Calculated properties

Task: estimate the HISS result for a (10-11)-oriented Pt3Pd2Zn4 surface (space group #164) (t_film = 10.1 Å).
Answer: workfunction 4.42 eV

Task: estimate the DFT (PBEsol) result for the (100) surface of Pd2CuIn (space group I4/mmm) (4.1 Å film) (remark: doubtful).
Answer: workfunction 4.71 eV

Q: What does vdW-DF3-opt1 give for a (1 0 0)-oriented LaY2Sc2 surface (space group #127) (t_film = 9.1 Å)?
A: The workfunction is 3.31 eV.

Q: What does r2SCAN+D3(BJ) give for a (11-20)-oriented WN2 surface (space group #181) (t_film = 12.6 Å)?
A: The workfunction is 5.32 eV.

Q: What does DFT (PBEsol) give for an isolated sheet of TiF?
A: The workfunction is 4.12 eV.

Q: What does MS0 give for a (11-20)-oriented In4PAs3 surface (space group #166) (t_film = 9.9 Å)?
A: The workfunction is 4.66 eV.

Task: estimate the DFT (PBEsol) result for a (0 1 0)-oriented orthorhombic Ti3Sn surface (t_film = 10.4 Å).
Answer: workfunction 4.10 eV

Q: What does optB88-vdW give for the (100) surface of ZrIrP (space group Pnma) (13.0 Å film)?
A: The workfunction is 4.31 eV.

Task: estimate the v2-sregTM result for a (1 0 0)-oriented ScPd5Ag2 surface (space group #139) (t_film = 9.9 Å).
Answer: workfunction 4.61 eV

Task: estimate the r2SCAN+SOC result for a (11-20)-oriented HfPo surface (space group #194) (t_film = 9.3 Å).
Answer: workfunction 3.61 eV

Q: What does DFT (r2SCAN) give for neutral Vac_Cu in a sheet of Cu2MoCl6 (36-atom supercell) (remark: doubtful)?
A: The workfunction is 6.17 eV.

Q: What does HISS+SOC give for a (100) film of BaPt4Si4 (about 13 Å thick (on the ordered crystal's own axes))?
A: The workfunction is 4.24 eV.

Task: estimate the HSEsol result for a (0 1 0)-oriented MoNiP surface (space group #62) (t_film = 10.9 Å).
Answer: workfunction 4.74 eV

Task: estimate the DFT-LDA result for a (010)-oriented slab of MoCr (~11 Å thick ({110} of the parent cubic lattice), outermost Cr replaced by V).
Answer: workfunction 4.93 eV

Q: What does DFT (PBEsol) give for the (11-20) surface of Sb4Te3 (space group R-3m) (6.5 Å film)?
A: The workfunction is 4.51 eV.

Q: What does DFT-LDA give for a (1 0 1)-oriented ScPd5Zn4 surface (space group #123) (t_film = 9.3 Å)?
A: The workfunction is 4.13 eV.

Task: estimate the DFT (r2SCAN) result for a (1 1 0)-oriented NbFeIrAl surface (space group #216) (t_film = 8.6 Å).
Answer: workfunction 4.68 eV

Q: What does DFT (PBEsol) give for a (1 1 0)-oriented Au5Ag4Al surface (space group #123) (t_film = 8.3 Å)?
A: The workfunction is 4.73 eV.

Task: estimate the optB88-vdW result for the (010) surface of TiMoAl2 (space group Imm2) (6.3 Å film).
Answer: workfunction 4.46 eV

Q: What does DFT (PBEsol) give for the (001) surface of Hf2Ir (space group I4/mmm) (20.8 Å film)?
A: The workfunction is 4.24 eV.

Task: estimate the DFT (PBEsol) result for a (1 0 0)-oriented UOS surface (space group #129) (t_film = 9.4 Å) (remark: doubtful).
Answer: workfunction 4.36 eV

Q: What does vdW-DF3-opt2 give for a (11-20)-oriented HfCu2 surface (space group #191) (t_film = 8.4 Å)?
A: The workfunction is 4.50 eV.

Q: What does DFT (PBEsol) give for a (1 0 1)-oriented Ru2CoAl3 surface (space group #123) (t_film = 5.6 Å)?
A: The workfunction is 4.27 eV.

Q: What does hybrid DFT (HSE06) give for a (001)-oriented slab of Cu2Al (t ≈ 11 Å, outermost Al atoms replaced with Ag)?
A: The workfunction is 4.08 eV.

Task: estimate the hybrid DFT (HSE06) result for a (11-20)-oriented slab of SrCuAs (thickness: approx. 8 Å, indexing: ordered cell, substitution: Bi for outermost As) (remark: doubtful: this k-mesh is coarse for a metal).
Answer: workfunction 3.24 eV

Q: What does r2SCAN+SOC give for a (1 0 0)-oriented WAlO4 surface (space group #65) (t_film = 12.7 Å)?
A: The workfunction is 7.23 eV.

Task: estimate the hybrid DFT (HSE06) result for the (0001) surface of Te (space group P3121) (4.0 Å film) (remark: doubtful).
Answer: workfunction 4.43 eV
In experiments on Te (P3121), the work function is 4.73 eV (approximate, photoelectric threshold).

Q: What does r2SCAN+SOC give for the (10-10) surface of La3RhIn3Sn2 (space group P-62m) (13.3 Å film)?
A: The workfunction is 3.14 eV.

Q: What does DFT (PBEsol) give for a (10-10)-oriented Hf2ZnC surface (space group #194) (t_film = 14.0 Å)?
A: The workfunction is 3.98 eV.

Q: What does hybrid DFT (HSE06) give for a (0 1 0)-oriented Sc6ZnSe5 surface (space group #12) (t_film = 17.2 Å)?
A: The workfunction is 2.83 eV.

Task: estimate the WC result for a (0001) film of Mn2Ga2Sn (about 15 Å thick (on the ordered crystal's own axes), with Pb for the outermost Ga).
Answer: workfunction 3.93 eV

Task: estimate the v2-sregTM result for a (1 0 0)-oriented Ca3Ag2Zn surface (space group #65) (t_film = 12.8 Å).
Answer: workfunction 3.02 eV